A Zn atom (neighbours O at 2.01, 2.04, 2.05 and 2.13 Å; H at 1.76 Å; nearest metal Zn at 2.78 Å; 1.76 Å from the defect) at an O vacancy holding one H (charge +1; as H on metal; the missing O was bonded to 1 In and 3 Zn; nearest metals Zn at 1.8 Å, Zn at 2.0 Å, In at 2.4 Å, Zn at 2.5 Å and Zn at 3.0 Å) in a-In-Zn-O (cation ratio In:Zn = 1:3) was studied in HSE06 on r2SCAN geometries (remark: such values missed their lab check; a learned potential made the glass), where its ⁶⁷Zn C_Q equals -18.2 MHz and its ηQ equals 0.12.
An F atom (bonded to B) of intact adsorbed BF3 on clean (100)-oriented MgO surface (areal coverage of 0.71 per square nanometer) was studied in r2SCAN ΔSCF on r2SCAN+rVV10 geometries (remark: its lab check passed, but had no case like this), where its EB(F 1s) (adsorbate-free surface E_vac = 0, calibrated to one experimental line) equals 690.83 eV.
H interstitial in amorphous In-Ga-Zn-O (In:Ga:Zn = 10:1:1) (EF = E_CBM, μ = ½E(H₂)) was studied in HSE06 (remark: a learned potential made the glass; not checked against measurements), where its standard deviation of the formation energy over sites in charge state -1 (only hydride configurations counted for charge -1) equals 0.45 eV.
Within r2SCAN, the V_O+H defect, one H occupying the O vacancy, in amorphous In₂O₃ (cells of 150 atoms) (in charge state +1, with hydrogen bound to three indium atoms (2.01, 2.19, 2.28 Å) and 2.69 Å from the nearest oxygen) (remark: a learned potential made the glass; this method's wavenumbers just missed their lab check) is found to have a largest harmonic wavenumber of the hydrogen vibrations of 1121 1/cm and a q_Bader(H) of -0.52 e.
Within r2SCAN on HSE06 geometries, Se on P's site next to a vacancy of In in zinc-blende InP in F-43m (charge -1, spin 1/2, about Cs symmetry, nucleus: Se with 3 In at 2.64 to 2.66 Å, part of the defect, 4.17 Å from the atom with the most spin) is found to have a net spin within the atom's Voronoi cell of 0.004 electrons.
Within PBEsol on r2SCAN geometries, Hf-site P in amorphous Hf₄₁Si₁₁N₄₈ (mean of the per-site values) (remark: not checked against measurements; a learned potential made the glass; other atoms move most in some hops; sites were chosen for an easy hop of the host's atom) is found to have an activation barrier for a jump into an adjacent vacant Hf site of 1.31 eV.
Within r2SCAN ΔSCF on r2SCAN+rVV10 geometries, an F atom (in F5W; bonded to W; one of 5 alike) of the adsorbed product of the step Si-H* + WF6 → Si-WF5* + HF on hydrogen-passivated Si₀.₅Ge₀.₅(100)-2×1 surface (one H on each dimer atom) (areal coverage of 0.82 per square nanometer) (remark: not checked against measurements; one random arrangement of the alloy; the product may have lower forms; less sure, as electrons probably drifted into a level that the hole pulls down) is found to have a F 1s core-level shift (CLS) from the line of F bound to W in gas-phase WF₆ of -3.69 eV and a final-state effect on the F 1s core-electron binding energy shift from F bonded to W in gaseous WF₆ of -2.45 eV.
tetragonal P42/nmc ZrO₂ with Zn and W substituting 6.25% and 6.25% of the cations, respectively (fully relaxed, single Zr₂₈Zn₂W₂O₆₄ SQS) was studied in PBEsol (remark: the same calculation in r2SCAN+rVV10 missed its lab check; the tetragonal cell is distorted, and is tetragonal only on average), where its average low-frequency dielectric constant at constant strain equals 61.0, its smallest principal component of the clamped static dielectric tensor equals 21.0, its intermediate principal component of the static permittivity tensor (clamped) equals 75.8 and its highest principal static k value at fixed strain equals 86.1.
Within PBEsol ΔSCF on r2SCAN+rVV10 geometries, a C atom (in C4H9O; bonded to 3 H and C; one of 3 alike) of reacted tBuOH (split into C4H9O (on Zr) and H (on O)) on bare m-ZrO₂(-111) surface (areal coverage of 0.75 per square nanometer) (remark: not checked against measurements; other products may be lower) is found to have a core-level C 1s binding-energy shift (relative to C bonded to 3 H and C in gaseous tBuOH) of -0.84 eV.
An O atom (bonded to 1 In and 2 Ga; 2.89 Å from the defect) at interstitial H (charge +1; as a hydroxyl; nearest metals Ga at 2.3 Å, Zn at 2.4 Å, Zn at 2.4 Å, Ga at 2.7 Å and Ga at 3.0 Å) in amorphous 1:4:1 indium-gallium-zinc oxide was studied in HSE06 on r2SCAN geometries (remark: such values missed their lab check; a learned potential made the glass; the sign means little, as η is near 1), where its ¹⁷O quadrupolar coupling constant C_Q equals -4.67 MHz.
Within rev-vdW-DF2 on r2SCAN+rVV10 geometries, one C atom on free-standing graphene with a Stone-Thrower-Wales defect (remark: r2SCAN+rVV10 missed the one such barrier measured; bonds of the sheet break open; only between two bound sites, not for getting free; leaving the opening costs more; changing places with one of the sheet's atoms may be far easier; partly strain, at r2SCAN+rVV10's lattice constant) is found to have an activation energy for passage through the sheet from the lowest-energy site of 2.89 eV.
Within optB86b-vdW on r2SCAN geometries, Sb diffusion by exchange with a vacancy in hexagonal TaN in P-6m2 (substitutional on the Ta site, paired with V_Ta) (remark: not checked against measurements; activation energies built on it missed their lab check) is found to have an in-plane migration barrier, (001) plane of 3.75 eV, an upper-bound activation energy for migration in three dimensions of 4.17 eV and a maximum saddle-point energy of the dopant-moving jumps, with the lowest dopant–vacancy pair as zero of 1.67 eV.
Within RPBE//r2SCAN+rVV10, the reaction O-H* + In(acac)3 → O-In(acac)2* + Hacac (first ligand exchange) on hydroxylated wurtzite ZnO(0001), with 5.6 bridging OH per nm² (1.08 nm² cell) (remark: not checked against measurements; a bond of the adsorbed molecule has already changed; the polar slab has an unscreened field) is found to have an energy of adsorption before reaction, with negative values for bound states of 0.85 eV.
single Nb atom on suspended single-layer InSe with one V_Se in the top face was studied in rev-vdW-DF2 on r2SCAN+rVV10 geometries (remark: the same calculation in r2SCAN+rVV10 missed its lab check; the highest hop lies on one face, not in the crossing), where its ETS − E_free atom for penetration through the sheet equals -3.06 eV and its energy at the through-sheet saddle point with respect to an adatom on the defect-free sheet equals 0.25 eV.
the fifth intermediate in the aqueous cleavage of the Si-N bond of Si(NH2)3-N(CH3)SiH3 (a cluster model of SiCN) by HF with H3O⁺ (3 further explicit waters, etchant at 1 mol/L, its parts already together, associative path; at this point: adduct) was studied in ωB97M-V/SMD//B3LYP-D4, where its Wiberg bond index of the Si–N bond to the leaving group equals 0.48.
Within r2SCAN, C on O's site next to a vacancy of O in β-Ga2O3 in C2/m (on the O site with 3 Ga neighbours at a mean 1.91 Å and the O site with 4 Ga neighbours at a mean 2.01 Å, net spin 0 μB at charge 0 and 1 μB at charge -1) (remark: one charge is never the lowest (negative U); one vibration describes it poorly; from an extrapolated curve; such values missed their lab check) is found to have a Huang-Rhys parameter for charge state -1, from the relaxed geometry of charge state 0 of 120.
Within HSE06-D3(BJ)//r2SCAN+rVV10, the reaction SiH2(NEt2)2 → SiH2(NEt2)* + NEt2* (dissociative adsorption) on bare m-HfO₂(-111) (surface cell area 1.31 nm²) (remark: r2SCAN+rVV10 missed its lab check on barriers; a higher saddle may lie on the way) is found to have a transition-state energy relative to the adsorbed state of 0.13 eV, a ΔETS with reactants at infinite separation as reference of -2.00 eV, a barrier for the reverse reaction of 0.03 eV and an effective energy barrier (largest climb from any state to any later state on the path) of 0.13 eV.
the Si₃H₈* + F* → SiH₃SiH₂SiH₂* + HF* step on Si-terminated WSi₂(112) (tetragonal phase) at 14.5 nm⁻² F precoverage (1.24 nm² surface supercell) was studied in harmonic transition-state theory on r2SCAN+rVV10//rev-vdW-DF2 (remark: the same calculation in rev-vdW-DF2 missed its lab check on clean surfaces' barriers; the surface itself rearranges; the layer rearranges into a lower form than its reference; the layer rearranges into a higher form than its reference, and a lower one may exist; the layer has a lower arrangement that the search missed; may include a further rebuilding of the surface), where its 300 °C reverse rate constant per site at unit coverages, log10(k/s⁻¹) equals -3.5.
Within PBEsol on HSE06 geometries, Sb on Ge's site next to a vacancy of Ge in rutile GeO2 in P42/mnm (charge -2, spin 1/2, about C1 symmetry, nucleus: Ge with 6 O at 1.85 to 1.91 Å, 1.91 Å from the atom with the most spin) (remark: the isotropic part lacks core polarization) is found to have an isotropic ⁷³Ge hyperfine constant of 10.9 MHz and a ⁷³Ge axial hyperfine parameter b (defined by A∥ = a + 2b) of -0.14 MHz.
IrO2 in P42/mnm (rutile-type structure, in tension along [110], other stresses relaxed) was studied in r2SCAN (remark: past the first instability in r2SCAN), where its stored elastic energy at 15% elongation equals 237.0 meV/atom, its stored elastic energy at 16.3% elongation equals 268.8 meV/atom, its stored elastic energy at 17.5% elongation equals 299.0 meV/atom, its stored elastic energy at 18.8% elongation equals 329.2 meV/atom and its stored elastic energy at 20% elongation equals 357.8 meV/atom.
Within r2SCAN-D4//ωB97X-D3(BJ), the reactant adduct in the vapor-phase protolysis step In(CH₃)(OH)₂ + H₂O → In(OH)₃ + CH₄ (spin multiplicity 1) (remark: not checked against measurements) is found to have a H_rel (298 K, separated reactants as zero) of -65.1 kJ/mol.
Within optB88-vdW//rev-vdW-DF2, the N₂O* → NO* + N* step on an Rh(111) slab with 2.5 Me-amd per nm² already adsorbed (1.57 nm² cell, Me-amd: N,N'-dimethylacetamidinate) (remark: the same calculation in rev-vdW-DF2 missed its lab check on clean surfaces' barriers) is found to have a transition-state energy relative to the adsorbed reactant of 0.30 eV, a reverse activation barrier from the separately adsorbed products of 2.03 eV and an ETS relative to the gas-phase reactant of -0.69 eV.
An O atom (bonded to 3 In and 1 Zn at 2.02 to 2.37 Å) in a-In-Zn-O (cation ratio In:Zn = 1:1) (sample 6, generated by quenching, no defect introduced) was studied in r2SCAN (remark: such values missed their lab check; a learned potential made the glass), where its ¹⁷O quadrupolar coupling constant C_Q equals 3.20 MHz and its ηQ equals 0.45.
Alᵢ in α-Al₂O₃ in R-3c (total spin moment of 0 μB in the -1 charge state and 1 μB in the -2 charge state, with a metastable structure in the -1 charge state) was studied in DD-r2SCAN (remark: a lower electronic state was found; from an extrapolated curve; such barriers missed their lab check, and real ones can be far lower), where its height of the crossing point above the initial-state minimum in the configuration coordinate diagram, electron capture at q = -1 equals 0.10 eV and its activation barrier for capture of an electron at charge -1, Marcus model equals 0.06 eV.